Ba3MgTa2O9 (No. 194)
functional: HSE06
total magnetic moment per atom: 0.00 μB/atom

α-As2Te3 (No. 12), C interstitial
functional: the study of a defect (r2SCAN+rVV10, against HSE06's band edges)
ΔE_f of the defect at midgap under optimal growth conditions for its formation: 3.64 eV
ΔE_f of the interstitial (E_F at mid-gap, μ of the pure element): 3.64 eV